DFT results

Compound & Space group & Case & Functional & Remark & Result \\
\hline
InP & F-43m & In vacancy at the In core of the 90° Shockley partial, Burgers vector 1/6⟨112⟩, line along ⟨110⟩, glide plane (111), core structure: glide set, with the double-period reconstruction, one defect per 16.7 Å of line & HSE06 on r2SCAN geometries & not checked against measurements; a neighbour fills the vacancy at the core or in the bulk & equilibrium charge state q at the dislocation core for E$_{F}$ = E$_{VBM}$ + 64% of E$_{g}$ 1 e; most stable charge state in the bulk with the Fermi level 64% of the way up the gap 1 e; (+3/+1) transition level above the bulk valence band maximum for the defect in bulk material 0.39 eV; (+1/-3) transition level above the bulk valence band maximum for the defect in bulk material 1.08 eV \\
C1 Si1 & F$\bar{4}$3m, no. 216 & P_Si at the Si core of the 90° Shockley partial dislocation, Burgers vector 1/6⟨112⟩, line along ⟨110⟩, glide plane (111), core structure: glide set, with the double-period reconstruction, one defect per 12.3 Å of line & HSE06 on r2SCAN geometries & not checked against measurements & stable q (core site, E$_{F}$ − E$_{V}$ = E$_{g}$/2) 1 e; most stable charge state in the bulk with the Fermi level at mid-gap 1 e \\